- Cd2Bi2Te5 (P-3m1), +1.5% uniaxial strain along [1-100]: rev-vdW-DF2 average volume per atom 34 Å³/atom
- Ag5CuSn2 (Pm, monoclinic): DFT (PBE) average volume per atom 19 Å³/atom
- B2 AlSc (Pm-3m, cubic): DFT (PBEsol) average volume per atom 19 Å³/atom
- TiNi15Al4 (P4/mmm), +0.75% biaxial strain in the (110) plane: DFT (PBEsol) average volume per atom 11 Å³/atom
- C2TaTi (R-3m, rhombohedral): PET-OMat-S (machine-learned potential) average volume per atom 11 Å³/atom
- As5Ga4In (R3m, rhombohedral), pressure: 8 GPa: GFN1-xTB (tight binding) average volume per atom 22 Å³/atom
- Pb4S3Se (R-3m, rhombohedral), -3% biaxial strain parallel to (0001): optB88-vdW average volume per atom 27 Å³/atom
- Ga2NP (P3m1, trigonal): MACE-MPA-0 (machine-learned potential) average volume per atom 16 Å³/atom
- Mn3Sb2Ta3 (Pmm2, orthorhombic), -1.2% biaxial strain parallel to (010): PET-OMat-S (machine-learned potential) average volume per atom 17 Å³/atom
- GeSc2Se2Te2 (I-4m2, tetragonal), -1.2% biaxial strain parallel to (001): DFT (PBE) average volume per atom 26 Å³/atom
- MgO6Sn5 (P4mm, tetragonal), +0.8% biaxial strain parallel to (001): PBE+D3(BJ) average volume per atom 17 Å³/atom
- CdTe2Zn (P-4m2, tetragonal): DFT (PBE) average volume per atom 33 Å³/atom
- GaO8ScTa2 (Imm2, orthorhombic), pressure: 7.5 GPa: PET-OMat-S (machine-learned potential) average volume per atom 11 Å³/atom
- Al2BaO6Zr (R32, rhombohedral): MACE-MPA-0 (machine-learned potential) average volume per atom 11 Å³/atom
- Nb3S8Ta (P2/m, monoclinic), -1% biaxial strain parallel to (001): PBE+D3(BJ) average volume per atom 19 Å³/atom
- Co2Fe3 (Fmmm, orthorhombic), +2% biaxial strain parallel to (100): MACE-MPA-0 (machine-learned potential) average volume per atom 12 Å³/atom